Simulation summary

Compound & Symmetry & Theory & Result \\
\hline
monoclinic SrZn₃Ga₂ & C2/m & r2SCAN & wavelength of the dip in R(λ) 670 nm; reflectivity at the dip wavelength 58 % \\
trigonal MgPd₆Cu₂ & P3̄m1 & r2SCAN & reflectivity (450 nm) 55 %; reflectivity (550 nm) 60 %; reflectivity (633 nm) 65 %; reflectivity (650 nm) 65 % \\